Calculated properties

According to r²SCAN+rVV10, the reaction Ca-O + H2 → Ca-H + H-O of one molecule with one Ca-O bond in CaMgSi2O6 with an amorphous structure (product configuration, at one 2.31 Å Ca–O bond chosen for a low transition state, attacked Ca bonded to 6 O, leaving O bonded to 1 Si and 2 Ca at 108° and 132° to it) (remark: a learned potential made the glass; other bonds change too; the attacked bond doesn't fully break) has a Ca–O distance (attacked atom to leaving atom) of 2.48 angstrom, a r(Ca_attacked–H_mol) for the molecule's attacking atom of 2.27 angstrom, a d(H_attacking–H_transferred) of 2.26 angstrom and a distance d(O–H) between the leaving and transferred atoms of 1.06 angstrom.